At the PBEsol, with the gap widened to HSE06's level, CdAlAsSe (R3m) (carriers: electrons) shows a high-frequency dielectric constant with the band gap corrected to the HSE06 value of 7.2 and a static permittivity εs (HSE06-corrected band gap) of 9.8.

At the PBEsol, with the gap widened to HSE06's level, tetragonal BaO2 (I4/mmm) (carriers: holes) shows a high-frequency dielectric constant with the band gap corrected to the HSE06 value of 3.2 and a static permittivity εs (HSE06-corrected band gap) of 18.7.

At the PBEsol, with the gap widened to HSE06's level, zincblende beryllium selenide shows a high-frequency dielectric constant with the band gap corrected to the HSE06 value of 5.5 and a static permittivity εs (HSE06-corrected band gap) of 7.2.

At the PBEsol, with the gap widened to HSE06's level, rubidium peroxide (Immm) shows a high-frequency dielectric constant with the band gap corrected to the HSE06 value of 2.5 and a static permittivity εs (HSE06-corrected band gap) of 5.9.

At the PBEsol, with the gap widened to HSE06's level, TlYS₂ (R-3m) (carriers: electrons) shows a high-frequency dielectric constant with the band gap corrected to the HSE06 value of 6.5 and a static permittivity εs (HSE06-corrected band gap) of 27.7.

According to PBEsol, with the gap widened to HSE06's, CdI2-type silicon disulfide (P-3m1) has a high-frequency dielectric constant with the band gap corrected to the HSE06 value of 6.2 and a static permittivity εs (HSE06-corrected band gap) of 10.6.

According to PBEsol, with the gap widened to HSE06's, Ag₄HfTe₄ (I-42m) has a high-frequency dielectric constant with the band gap corrected to the HSE06 value of 7.5 and a static permittivity εs (HSE06-corrected band gap) of 8.6.

At the PBEsol, with the gap widened to HSE06's level, CsKAg2Te2 (P-3m1) shows a high-frequency dielectric constant with the band gap corrected to the HSE06 value of 8.6 and a static permittivity εs (HSE06-corrected band gap) of 12.7.